[r2SCAN] LaMg3Rh4 (P4/mmm): G-modulus = 44.9 GPa, modulus of elasticity = 119 GPa, Poisson's coefficient ν = 0.32, mass per unit volume = 7.76 g/cm^3, bulk modulus (K) = 112 GPa, universal elastic anisotropy index = 0.03
[r2SCAN] Ag3Ga2Al6 (R-3m): real part of the relative permittivity at 633 nm = -41, dielectric loss factor ε″ at 633 nm wavelength = 28
[r²SCAN+rVV10] RbPaCl14 (P1): principal component of the electric field gradient at the rubidium site = -1.61 ×10²¹ V/m², quadrupole asymmetry parameter for rubidium = 0.77, absolute value of the nuclear quadrupole coupling constant of rubidium = 5.21 MHz, frequency of the uppermost Rb NQR line = 2.85 MHz
[r²SCAN+rVV10] YInSeS (R3m): ratio of bulk to shear moduli (K/G) = 1.92, compressional wave velocity = 3.54 km/s, transverse sound velocity = 1.96 km/s, average sound velocity = 2.19 km/s, Debye temperature = 217 K, amorphous limit of the lattice thermal conductivity = 0.46 W m-1 K-1
[r²SCAN+U] CoMnP2O7 (P1): bandgap pressure coefficient αP = -8.6 meV/GPa, calculated ∂Eg/∂(ln V) = 1.11 eV, calculated hydrostatic deformation potential of the lowest direct gap (dE/d ln V) = 1.13 eV, normalized volume derivative of the magnetic moment, (V/M)(dM/dV) = 0.03, bulk modulus (K) = 130 GPa
[r²SCAN+U] K3CuCd2F9 (C2/m): potassium 3p occupation number per atom = 6.0, DOS-weighted average of E − E_VBM over occupied K 3p states = -11.55 eV, copper 3d occupation number per atom = 9.1, DOS-weighted average of E − E_VBM over occupied Cu 3d states = -3.13 eV, cadmium 4d occupation number per atom = 9.9, DOS-weighted average of E − E_VBM over occupied Cd 4d states = -5.99 eV
[r2SCAN] La2PtCu3Al4 (P-4m2): unscreened intraband plasma energy = 4.28 eV, smallest eigenvalue of the unscreened plasma frequency tensor = 3.32 eV, lowest bulk plasmon energy = 13.17 eV, localized surface plasmon resonance quality factor −ε1/ε2 at 633 nm = 0.34, solar absorptance at zero transmittance = 37 %, daylight transmission at 10 nm thickness = 32 %
[r²SCAN+rVV10] Rb3Ag2SnCl9 (P-3m1): spectral reflectance R(λ) at 450 nm = 12 %, spectral reflectance R(λ) at 550 nm = 13 %, spectral reflectance R(λ) at 633 nm = 10 %, spectral reflectance R(λ) at 650 nm = 10 %
[r²SCAN+U] Na3FeB4O9 (P2_1/m): principal component of the electric field gradient at the iron site = -2.52 ×10²¹ V/m², quadrupole asymmetry parameter for iron = 0.73
[r2SCAN] Hf2Ni3Au (P4mm): average interband ε₂ between 800 and 2500 nm = 18
[r²SCAN+rVV10] CsCaAs (P4/nmm): energy spacing of the two uppermost valence bands = 0.00 eV
[HSE06] C7H11NO3S (Cc): calculated Eg^dir = 6.88 eV, calculated band gap with SOC = 6.78 eV
[r2SCAN] BaMgSn (Pnma): K0 = 34 GPa
[r2SCAN] Hf4GaGe (I422): principal component of the electric field gradient at the hafnium site = -8.76 ×10²¹ V/m², quadrupole asymmetry parameter for hafnium = 0.20, absolute value of the nuclear quadrupole coupling constant of hafnium = 714 MHz, frequency of the uppermost Hf NQR line = 152 MHz, principal component of the electric field gradient at the gallium site = 9.95 ×10²¹ V/m², quadrupole asymmetry parameter for gallium = 0.00
[r2SCAN] Sc3ZrC2S2 (P3m1): spectral reflectance R(λ) at 450 nm = 40 %, spectral reflectance R(λ) at 550 nm = 41 %, spectral reflectance R(λ) at 633 nm = 37 %, spectral reflectance R(λ) at 650 nm = 37 %
[r2SCAN] cesium iodate (R3m): in-plane (ab) hole effective mass = 1.7 mₑ, hole eff. mass (c direction) = 0.84 mₑ